Simulation summary

1. NaTl2PaBr8 (P2/m): HSE computed energy band gap 2.03 eV